TiZrSn₂O₆ (space group Pmm2, orthorhombic) by HSE06 hybrid DFT => theoretical smallest direct gap 3.141 eV
Sb₆C₅O₅ (space group Cm, monoclinic) by r2SCAN meta-GGA => theoretical smallest direct gap 0.457 eV